compound, symmetry, theory, calculated lowest direct bandgap [eV]
antifluorite Li2Te, "Fm-3m, no. 225", DFT-HSE06, 4.04